DFT results

Q: What does PBEsol give for NiIrSi2 (No. 25)?
A: The maximum first-shell bond length around nickel is 2.906 Å.

Q: What does PBE give for hexagonal WC (No. 187) (remark: without LO-TO splitting)?
A: The maximum zone-center phonon frequency (no LO-TO splitting) is 601 cm^-1.

Task: estimate the PBEsol result for Ga4PBi2Sb (No. 121) (+3% uniaxial strain along [001]).
Answer: volume 28 Å3/atom

Q: What does PBEsol give for SnCd2Li4GeS8 (No. 6) (at 2 GPa)?
A: The volume is 21 Å3/atom.

Q: What does PBEsol+D3(BJ) give for BiInCs2F6 (No. 225)?
A: The directional harmonic mean hole mass ⟨1/m_h*⟩⁻¹ is 0.269 m0.

Task: estimate the MACE-MPA-0 (machine-learned potential) result for Zn2AuMn3 (No. 65) (+0.8% uniaxial strain along [001]).
Answer: E(ε) − E(0) 0.156 meV per atom and longitudinal stress in uniaxial tension (+) or compression (−) 0.433 GPa

Q: What does r2SCAN give for HgZnAg2As2S6 (No. 1) (on the lattice of Ag2CdHgAs2S6) (remark: doubtful)?
A: The directional harmonic mean hole mass ⟨1/m_h*⟩⁻¹ is 1.462 m0.

Q: What does HSE06 give for AuNaC2N2 (No. 148) (at 5 GPa)?
A: The calculated E_g (direct) is 1.274 eV.

Q: What does PBE+D3 give for PbCuAg2 (No. 31) (remark: doubtful: it includes the strain energy of another functional's geometry)?
A: The formation energy is 0.1 eV atom⁻¹.

Task: estimate the PBEsol result for SnPb2S2Se (No. 107).
Answer: volume 26 Å3/atom

Task: estimate the PBE result for NbTaK2O6 (No. 166) (remark: doubtful: it includes the strain energy of another functional's geometry).
Answer: formation energy -2.6 eV atom⁻¹

Q: What does PET-OMat-S (machine-learned potential) give for Al3Ga3As2Sb4 (No. 8)?
A: The elastic-constant Debye temperature T_D is 279.8 K.

Q: What does SevenNet-0 (machine-learned potential) give for AlCuHf2 (No. 156)?
A: The elastic modulus C44 is 18.24 GPa, the Poisson's ratio (Hill) is 0.422, the polycrystalline P-wave velocity is 3.095 km s⁻¹, the speed of sound (shear waves, polycrystal) is 1.135 km s⁻¹ and the elastic-constant Debye temperature T_D is 145.1 K.

Q: What does Tersoff (force field) give for 19H-SiC (+1.5% uniaxial strain along [0001])?
A: The E(ε) − E(0) is 3.863 meV per atom and the longitudinal stress in uniaxial tension (+) or compression (−) is 8.111 GPa.

Q: What does LDA give for Sn2In4Au3 (No. 164) (+0.75% uniaxial strain along [0001])?
A: The electronic density of states near the Fermi level (within about 0.2 eV) is 0.371 states/eV per atom.

Task: estimate the PBE+D3(BJ) result for MoW2NbSe8 (No. 156) (-2.4% biaxial strain in the (0001) plane).
Answer: cell length a 3.235 Å, lattice parameter c 25.64 Å, mass density 8.493 g/cm3, average nearest-neighbour interatomic distance 2.534 Å, minimum first-shell distance around Mo 2.519 Å and maximum first-shell bond length around molybdenum 2.519 Å

Task: estimate the PBE result for Al2CuPt (No. 4) (+2.4% shear strain between [100] and [010]).
Answer: calculated electronic band gap 0.0 eV

Task: estimate the PBE result for rock-salt InSb.
Answer: electronic density of states near the Fermi level (within about 0.2 eV) 0.669 states/eV per atom, average electron speed at the Fermi level 9.465 10⁵ m/s, G_H 13.17 GPa, E_VRH 36.17 GPa, elastic modulus C11 102.3 GPa and elastic modulus C12 20.42 GPa
In experiments on InSb (F-43m), the shear modulus is 23 GPa (isotropic average). In experiments on InSb (zincblende, F-43m), the Young's modulus is 61.9 GPa (isotropic polycrystal average).

Q: What does PBEsol0 give for Ge13Si (R3m) (-1.5% biaxial strain in the (10-10) plane)?
A: The calculated E_g (direct) is 1.288 eV.

Q: What does PW91 give for Cu2CaSrO4 (No. 139) (+0.5% biaxial strain in the (001) plane)?
A: The volume is 13 Å3/atom.

Q: What does r2SCAN give for Mg6SeTe5 (No. 65) (+2.4% biaxial strain in the (001) plane)?
A: The volume is 26 Å3/atom.

Q: What does PBEsol give for GeSiCSn (No. 8) (-0.75% biaxial strain in the (001) plane)?
A: The electronic density of states near the Fermi level (within about 0.2 eV) is 0.318 states/eV per atom.

Q: What does PBE give for ordered Hf0.5Zr0.5H2 (No. 166)?
A: The electronic density of states near the Fermi level (within about 0.4 eV) is 0.291 states/eV per atom.

Task: estimate the SCAN result for In2GaAlO6 (P-6m2) (-1.6% uniaxial strain along [0001]).
Answer: electron band mass 0.24 m0

Task: estimate the PBE result for AlGa3Sb4 (P-43m) (+2.4% uniaxial strain along [111], other dimensions held).
Answer: E(ε) − E(0) 4.551 meV per atom and longitudinal stress in uniaxial tension (+) or compression (−) 2.078 GPa

Task: estimate the GLLB-SC result for TiSiO4 (No. 109) (+1.5% biaxial strain in the (100) plane, other dimensions held).
Answer: directional harmonic mean hole mass ⟨1/m_h*⟩⁻¹ 1.794 m0

Q: What does LDA give for ZrSiGeO6 (No. 3)?
A: The ⟨d_NN⟩ (Zr site, 4-fold coordination) is 1.936 Å.

Q: What does RPBE give for a 2D form of Re2ZrO8?
A: The electron work function is 5.1 eV.

Q: What does PET-MAD-S 1.6 (machine-learned potential) give for Ga3InN2Sb2 (No. 160)?
A: The G_H is 22.40 GPa, the E_VRH is 60.87 GPa, the elastic modulus C11 is 88.95 GPa, the elastic modulus C12 is 58.84 GPa, the elastic modulus C13 is 53.54 GPa and the elastic modulus C33 is 148.7 GPa.

Q: What does PBE give for hcp Al (P63/mmc) (+0.5% biaxial strain in the (0001) plane) (remark: without LO-TO splitting)?
A: The maximum zone-center phonon frequency (no LO-TO splitting) is 304 cm^-1.

Task: estimate the r2SCAN result for RbPF6 (No. 148).
Answer: wavenumber of the lowest-lying optical phonon at the Brillouin zone centre (negative if imaginary) 61.66 cm^-1, orientationally averaged electronic relative permittivity ε_r,∞ 1.887, long-wavelength refractive index n_∞ averaged over polarisation directions 1.374 and extraordinary minus ordinary refractive index 0.012

Task: estimate the MACE-MPA-0 (machine-learned potential) result for HfZrTi2Nb2N6 (P3m1) (+2.4% biaxial strain in the (0001) plane).
Answer: E(ε) − E(0) 13.50 meV per atom and avg. in-plane stress (+ = tension) 8.264 GPa